Calculated properties

Calculations on a neutral H-site vacancy in AlH3 (space group Fd-3m) (64-atom host supercell) with HSE06@PBE (remark: doubtful) yield a total spin magnetic moment of the cell of 1 μB.
With r2SCAN, we obtain for Cu replacing Zr in ordered Hf0.5Zr0.5O2 (space group I41/a) (substitution level 1/4) a total spin magnetic moment of the cell of 1 μB and a largest atomic spin magnetic moment of 0.373 μB.
With PBE+U, we obtain for Sb substituting for Ge in Li4GeO4 (space group Cmcm) (1 in 4) a total spin magnetic moment of the cell of 1 μB and a largest atomic spin magnetic moment of 0.261 μB.
With HSE06, we obtain for Al replacing Si (site 1 of 5) in ordered Ge0.5Si2.5N4 (space group Pm) (20% Al-doped) (remark: doubtful) a total spin magnetic moment of the cell of 0.002 μB and a largest atomic spin magnetic moment of 0.262 μB.
With PBEsol, we obtain for Cd replacing Li in cubic Li2S (substitution level 1/32) a total spin magnetic moment of the cell of 1 μB and a largest atomic spin magnetic moment of 0.170 μB.
With HSE06, we obtain for Ti substituting for In in ScInN2 (space group R-3m) (under +1.6% of biaxial strain in the (0001) plane ({111} on the underlying cubic axes), 14.3% Ti) (remark: doubtful) a total spin magnetic moment of the cell of 1 μB and a largest atomic spin magnetic moment of 0.510 μB.
With PBE, we obtain for a neutral F-site vacancy in CaCuF4 (space group I4/mcm) (24-atom host supercell) a total spin magnetic moment of the cell of 3 μB and a largest atomic spin magnetic moment of 0.655 μB.
Calculations on a neutral Si-site vacancy in ordered CoGe0.25Si0.75 (space group R3) (32-atom host supercell) with PBEsol (remark: doubtful: the moment doesn't fit the electron count, so bands are partly filled on this k-mesh) yield a total spin magnetic moment of the cell of 2.67 μB and a largest atomic spin magnetic moment of 0.269 μB.
With LDA, we obtain for F replacing O (site 8 of 10) in ordered Ta1.5Nb0.5O5 (space group Pm) (5% F-doped) (remark: doubtful) a total spin magnetic moment of the cell of 0.296 μB and a largest atomic spin magnetic moment of 0.046 μB.
With LAK, we obtain for Br replacing S in HfSSe (space group P3m1) (substitution level 1/9) (remark: doubtful) a total spin magnetic moment of the cell of 0.427 μB and a largest atomic spin magnetic moment of 0.034 μB.
With r2SCAN+rVV10, we obtain for a neutral Hf-site vacancy (site 2 of 2) in GeHf2O8Sn (space group Cmm2) (24-atom host supercell) a total spin magnetic moment of the cell of 4 μB and a largest atomic spin magnetic moment of 0.652 μB.
Calculations on Zn substituting for Al in LaAlO3 (space group Imma) (12.5% Zn) with r2SCAN yield a total spin magnetic moment of the cell of 1 μB and a largest atomic spin magnetic moment of 0.114 μB.
With LDA, we obtain for Br replacing S (next to 3 Sn) in S2Se2SnZr (space group P3m1) (substitution level 1/8) (remark: doubtful) a total spin magnetic moment of the cell of 0.000 μB and a largest atomic spin magnetic moment of 0.000 μB.
With PBE, we obtain for a neutral Zn-site vacancy (site 1 of 3) in ordered Cd0.25Zn0.75O (space group P3m1) (32-atom host supercell) (remark: doubtful: the moment doesn't fit the electron count, so bands are partly filled on this k-mesh) a total spin magnetic moment of the cell of 1.76 μB and a largest atomic spin magnetic moment of 0.277 μB.
Calculations on a neutral N-site vacancy (site 2 of 6) in AlGa5N6 (space group Cm) (36-atom host supercell) with PBE (remark: doubtful: the moment doesn't fit the electron count, so bands are partly filled on this k-mesh) yield a total spin magnetic moment of the cell of 0.553 μB and a largest atomic spin magnetic moment of 0.069 μB.
With HSE06, we obtain for Br replacing S (next to 3 Sb) in a sheet of Bi2S3Sb2Te3 (substitution level 1/6) (remark: doubtful) a total spin magnetic moment of the cell of 0.000 μB and a largest atomic spin magnetic moment of 0.000 μB.
Calculations on a neutral Si vacancy (site 4 of 4) in SiGe (space group P1) (32-atom cell) with r2SCAN0 yield a total spin magnetic moment of the cell of 0.000 μB and a largest atomic spin magnetic moment of 0.001 μB.
With r2SCAN+rVV10, we obtain for Sb replacing S (site 3 of 3) in ordered WS1.5Se0.5 (space group P-6m2) (substitution level 1/18) (remark: doubtful: the moment doesn't fit the electron count, so bands are partly filled on this k-mesh) a total spin magnetic moment of the cell of 0.616 μB and a largest atomic spin magnetic moment of 0.091 μB.
Calculations on a neutral Sc interstitial in Ga2InO6Sc (space group P-3m1) (30-atom host supercell) with HSE06 (remark: doubtful) yield a total spin magnetic moment of the cell of 0.333 μB and a largest atomic spin magnetic moment of 0.025 μB.
Calculations on Ti replacing Al (6-fold site) in AlGaO3 (space group Cm) (substitution level 1/6) with PBE+U yield a total spin magnetic moment of the cell of 1 μB and a largest atomic spin magnetic moment of 0.886 μB.
With r2SCAN, we obtain for Sn replacing P (site 2 of 6) in Al5GaP6 (space group Cm) (substitution level 1/18) (remark: doubtful: the moment doesn't fit the electron count, so bands are partly filled on this k-mesh) a total spin magnetic moment of the cell of 0.778 μB and a largest atomic spin magnetic moment of 0.261 μB.
Calculations on a neutral Sn-site vacancy in HfO4Sn (space group P-421m) (48-atom host supercell) with r2SCAN yield a total spin magnetic moment of the cell of 3.937 μB and a largest atomic spin magnetic moment of 0.490 μB.
Calculations on Zr substituting for V in Mn2V2O7 (space group C2/m) (1 in 6) with PBEsol yield a total spin magnetic moment of the cell of 29 μB and a largest atomic spin magnetic moment of 3.610 μB.
Calculations on a neutral Si-site vacancy in 2H-CSi (48-atom host supercell) with r2SCAN yield a total spin magnetic moment of the cell of 2 μB and a largest atomic spin magnetic moment of 0.259 μB.
With PBE+D4, we obtain for Bi replacing Te (next to 2 Cd and 2 Hg) in CdHgSTe (space group P2) (substitution level 1/6) (remark: doubtful) a total spin magnetic moment of the cell of 0.172 μB and a largest atomic spin magnetic moment of 0.066 μB.
With PBEsol, we obtain for In replacing Cd in Al2CdS4 (space group I41/amd) (substitution level 1/4) (remark: doubtful) a total spin magnetic moment of the cell of 0.438 μB and a largest atomic spin magnetic moment of 0.104 μB.
With PBE, we obtain for a neutral Mo-site vacancy in ordered W0.5Mo0.5O3 (space group P4mm) (32-atom host supercell) (remark: doubtful: the moment doesn't fit the electron count, so bands are partly filled on this k-mesh) a total spin magnetic moment of the cell of 0.898 μB and a largest atomic spin magnetic moment of 0.139 μB.
With RPBE, we obtain for P replacing S in LiS2Sc (space group R-3m) (substitution level 1/26) (remark: doubtful: the moment doesn't fit the electron count, so bands are partly filled on this k-mesh) a total spin magnetic moment of the cell of 0.819 μB and a largest atomic spin magnetic moment of 0.155 μB.
With PBE+D3(BJ), we obtain for Cd replacing In in InN (5.56% Cd-doped) (remark: doubtful) a total spin magnetic moment of the cell of 0.000 μB and a largest atomic spin magnetic moment of 0.000 μB.
Calculations on N replacing O in α-quartz GeO2 (substitution level 1/18) with PBE yield a total spin magnetic moment of the cell of 1 μB.
With HSE06, we obtain for Sb replacing Se (next to 3 Ga) in GaIn3Se2Te2 (space group P3m1) (substitution level 1/8) (remark: doubtful) a total spin magnetic moment of the cell of 0.500 μB and a largest atomic spin magnetic moment of 0.099 μB.
Calculations on a neutral P-site vacancy in AlO4P (space group I-4) (biaxially strained by -1% in the (001) plane, cell of 48 atoms) with PBEsol yield a total spin magnetic moment of the cell of 5 μB.